Crystal & Space group & Method & Result \\
\hline
monoclinic Ba₃MnSb₂O₉ & C2/c, No. 15 & r2SCAN+U & effective electron mass at 12° to the c direction 0.37 mₑ; electron mass parallel to the b-axis 0.42 mₑ; effective mass of electrons at an angle of 12° to the normal of the (100) plane 0.43 mₑ \\
Tl4SiS4 & Cc & r2SCAN+rVV10 & electron mass parallel to the b-axis 0.59 mₑ; effective mass of electrons at an angle of 12° to [101] 0.68 mₑ; effective mass of electrons at an angle of 18° to [10−1] 1.6 mₑ \\
monoclinic CaZrCl₆ & C2/m, No. 12 & r2SCAN+rVV10 & conduction-band effective mass along the [101] axis 1.1 mₑ; electron mass parallel to the b-axis 2.1 mₑ; effective mass of electrons at an angle of 2° to [10−1] 6.9 mₑ \\
triclinic FrMn₂O₄ & P-1, No. 2 & r2SCAN+U & effective mass of electrons at an angle of 3° to the crystallographic a axis 1.2 mₑ; electron mass parallel to the b-axis 1.5 mₑ \\
triclinic Sr₅Cr₂N₇ & P-1, No. 2 & r2SCAN & effective electron mass at 8° to the b* axis 1.5 mₑ; effective mass of electrons at an angle of 8° to [10−1] 2.7 mₑ; effective mass of electrons at an angle of 19° to [101] 4.1 mₑ \\
HgReO4Cl & C2/m & r2SCAN+rVV10 & effective mass of electrons at an angle of 4° to the normal of the (100) plane 1.8 mₑ; effective electron mass at 4° to the c direction 2.5 mₑ; electron mass parallel to the b-axis 8.2 mₑ \\
monoclinic Li₃NdTb₂Se₆ & C2/m, No. 12 & r2SCAN & electron mass parallel to the b-axis 0.42 mₑ; electron effective mass m_e* along the a direction 0.42 mₑ; electron effective mass perpendicular to the ab plane 0.52 mₑ \\
monoclinic Mn₃SnO₆ & Pc, No. 7 & r2SCAN+U & electron mass parallel to the b-axis 0.82 mₑ; electron effective mass m_e* along the a direction 1.6 mₑ; electron effective mass perpendicular to the ab plane 19 mₑ \\
triclinic BaCa₂AgF₈ & P-1, No. 2 & r2SCAN & effective mass of electrons at an angle of 2° to [1−10] 7.8 mₑ \\
triclinic C₃₀H₂₂N₂S₆ & P-1, No. 2 & r2SCAN+rVV10 & effective mass of electrons at an angle of 2° to the crystallographic a axis 0.64 mₑ; electron effective mass m_e* (2° off the b-axis) 3.4 mₑ; electron effective mass perpendicular to the ab plane 22 mₑ \\
tetragonal Sr₂Ti₂SbAsOF₂ & I4mm, No. 107 & r2SCAN & electron eff. mass (ab plane) 0.40 mₑ \\
rhombohedral KLiSr₂Cl₆ & R3, No. 146 & r2SCAN+rVV10 & electron eff. mass (ab plane) 0.46 mₑ; m_e* along c 0.48 mₑ \\